First-principles data

Compound & Space group & Theory & ⟨d⟩ from the Mg site to its 5 NNs [angstrom] \\
\hline
KScMg₂F₈ & Cm & PBE & 1.982 \\